[r2SCAN] Ba2Si3 (space group Cmcm): color coordinate L* = 62, CIELAB a* (+ red, − green) = 0.00, CIELAB b* (+ yellow, − blue) = -12, CIELAB chroma C* = 12
[r2SCAN] CuRh5Zn6 (space group Immm): zz component of the Cu electric-field-gradient tensor in its principal axis system = -0.89 ×10²¹ V/m², (V_xx − V_yy)/V_zz at the Cu site = 0.09, magnitude of the Cu quadrupole coupling constant = 4.75 MHz, Cu NQR frequency ν_NQR (highest line) = 2.38 MHz
[HSE06] MgTaF6 (space group C2/m): computed smallest valence-to-conduction band separation at the same k-point = 2.36 eV
[r2SCAN] Hf2VPt9 (space group P4/mmm): mean net atomic charge of Hf from Bader analysis = 2.00 e, mean net atomic charge of V from Bader analysis = 1.41 e, mean net atomic charge of Pt from Bader analysis = -0.60 e
[r2SCAN] MoRu4Sc3 (space group P4/mmm): computed E_g = 0.00 eV
[r2SCAN] Mg4PdSn (space group C2/c): density of states at the Fermi level = 0.33 per eV per atom
[r2SCAN] Y8CuAg2 (space group Cm): distance between the nearest yttrium and copper atoms = 2.68 Å, distance between the nearest yttrium and silver atoms = 2.94 Å
[r²SCAN+rVV10 shifted to the HSE06 gap] K2PdTeS (space group Imm2): computed absorption threshold measured from the band-gap energy = 0.86 eV, direct absorption edge (α = 10 μm⁻¹) = 2.53 eV, absorption coefficient at 589 nm from direct transitions = 0.00 per μm, theoretical maximum power conversion efficiency of a 0.5 μm thick solar cell from direct absorption = 8.5 %
[r²SCAN+rVV10] PdPtSe4 (space group C2/m): mean net atomic charge of Pd from Bader analysis = 0.28 e, mean net atomic charge of Pt from Bader analysis = 0.15 e, mean net atomic charge of Se from Bader analysis = -0.11 e
[r2SCAN] Mg2Rh2In3 (space group C2/m): formation enthalpy = -0.41 eV per atom
[r2SCAN] Al2In5Sc4 (space group P2/m): logarithmic volume derivative of the magnetic moment = -0.57, bulk modulus −V(∂P/∂V) = 73.8 GPa
[r2SCAN] Pt2Cu5Ga (space group Pbam): absorption cross section per unit volume of a small sphere in water from 400 to 700 nm = 20 μm²/μm³, absorption cross section per unit volume of a small sphere in water from 700 to 1350 nm = 3.4 μm²/μm³
[r²SCAN+rVV10] BaCa3Ni2 (space group C2/m): bulk modulus = 19 GPa
[r²SCAN+rVV10] C12H24CoN18O10 (space group P-1): ⟨V_Bader⟩(Co) = 8.8 Å³, ⟨V_Bader⟩(C) = 5.9 Å³, ⟨V_Bader⟩(O) = 18.7 Å³, ⟨V_Bader⟩(N) = 16.5 Å³, ⟨V_Bader⟩(H) = 1.9 Å³
[r2SCAN] Ga4Ru5Zr (space group P4/mmm): color coordinate L* = 72, CIELAB a* (+ red, − green) = -2, CIELAB b* (+ yellow, − blue) = -1, CIELAB chroma C* = 2
[r2SCAN] YMg2Co (space group P-1): formation enthalpy = -0.03 eV per atom